Simulation summary

PBEsol run on tetragonal intermetallic CrFePt3Ni3 (P-4m2) (remark: doubtful: it includes the strain energy of another functional's geometry) finished: formation enthalpy = -0.13 eV/atom
PBE run on rhombohedral intermetallic YNb (R-3m) finished: formation enthalpy = 0.49 eV/atom
MACE-MPA-0 (machine-learned potential) run on rhombohedral sodium tantalum niobium oxide (Na2TaNbO6) (R3) finished: formation enthalpy = -2.70 eV/atom
PET-OMat-S (machine-learned potential) run on tetragonal intermetallic Ru7Cu (P4/mmm) finished: formation enthalpy = 0.50 eV/atom
PBE run on tetragonal intermetallic IrCo2Ag (P4/mmm) finished: formation enthalpy = 0.37 eV/atom
r2SCAN+rVV10 run on rhombohedral rhodium lead arsenide (Rh4PbAs) (R-3m) (remark: doubtful: it includes the strain energy of another functional's geometry) finished: formation enthalpy = -0.10 eV/atom
revPBE run on hexagonal lithium magnesium arsenide (LiMg4As3) (P-6m2) finished: formation enthalpy = -0.38 eV/atom
PET-OMAD-S (machine-learned potential) run on cadmium iodide (CdI2), two-dimensional crystal finished: formation enthalpy = -0.71 eV/atom
RPBE run on orthorhombic barium calcium tin oxide (BaCaSn2O6) (Imm2) (remark: doubtful: it includes the strain energy of another functional's geometry) finished: formation enthalpy = -1.97 eV/atom
PBE run on tetragonal Al2SbAs (P-4m2) finished: formation enthalpy = -0.30 eV/atom
LDA run on tetragonal barium cadmium tungsten oxide (BaCdW2O8) (I-4) finished: formation enthalpy = -2.57 eV/atom
MACE-MPA-0 (machine-learned potential) run on monoclinic iron cobalt nickel boride (Fe5CoNi2B8) (Pm) finished: formation enthalpy = -0.33 eV/atom
optB88-vdW run on rhombohedral indium aluminum oxide (InAlO2) (R-3m) (remark: doubtful: it includes the strain energy of another functional's geometry) finished: formation enthalpy = -2.23 eV/atom
PBEsol run on tetragonal Na4BN2Cl (P4/mmm) finished: formation enthalpy = -0.70 eV/atom
PBE+U run on LuV4Co3O12 (C2/m) finished: formation enthalpy = -2.28 eV/atom
PET-OMat-S (machine-learned potential) run on monoclinic bismuth gallium aluminum phosphide (BiGa2AlP4) (Pm) finished: formation enthalpy = -0.19 eV/atom
PET-OMat-S (machine-learned potential) run on trigonal intermetallic IrPt3Al6 (P3m1) finished: formation enthalpy = -0.95 eV/atom
MACE-MPA-0 (machine-learned potential) run on cubic intermetallic Mo3Ni (Pm-3m) finished: formation enthalpy = 0.09 eV/atom
SevenNet-l3i5 (machine-learned potential) run on tetragonal SnPbO2Se (I4mm) (remark: doubtful: it relaxed to a cell whose proportions differ from the given one's by over 8%) finished: formation enthalpy = -0.91 eV/atom
SevenNet-l3i5 (machine-learned potential) run on BaCuSnSe4 (I4mm) finished: formation enthalpy = -0.54 eV/atom
MACE-MPA-0+D3(BJ) (machine-learned potential) run on Mg5Zn2O7 (C2/m) finished: formation enthalpy = -2.55 eV/atom
PET-OMat-S (machine-learned potential) run on trigonal AlIn7As3Sb5 (P3m1) finished: formation enthalpy = -0.14 eV/atom
MACE-MPA-0 (machine-learned potential) run on trigonal cadmium zinc oxide (CdZn2O3) (P3m1) finished: formation enthalpy = -1.39 eV/atom
SCAN run on tetragonal ZrGeO4 (P4/nbm) (remark: doubtful: it includes the strain energy of another functional's geometry) finished: formation enthalpy = -2.82 eV/atom
rev-vdW-DF2 run on tetragonal magnesium lead oxide (MgPbO2) (P4/nmm) finished: formation enthalpy = -1.87 eV/atom
rSCAN run on hexagonal cadmium cobalt germanide (CdCo6Ge6) (P6/mmm) (remark: doubtful: it includes the strain energy of another functional's geometry) finished: formation enthalpy = 0.01 eV/atom
r2SCAN run on monoclinic CoIr5Si2Ge (Pm) (remark: doubtful: it includes the strain energy of another functional's geometry) finished: formation enthalpy = -0.30 eV/atom
PBEsol run on monoclinic strontium rhodium tantalum oxide (Sr4RhTaO8) (C2/m) finished: formation enthalpy = -2.64 eV/atom
MACE-MPA-0 (machine-learned potential) run on trigonal Sc2Ge2S5 (P-3m1) (remark: doubtful: it includes the strain energy of another functional's geometry) finished: formation enthalpy = -1.10 eV/atom
PBE run on orthorhombic strontium zirconium lead oxide (Sr2ZrPbO6) (Pmm2) finished: formation enthalpy = -2.45 eV/atom
LDA run on rhombohedral zirconium chromium nitride (ZrCrN2) (R-3m) finished: formation enthalpy = -1.41 eV/atom
LDA run on Ti2WVSi4 (Pmmm) (remark: doubtful: it includes the strain energy of another functional's geometry) finished: formation enthalpy = -0.38 eV/atom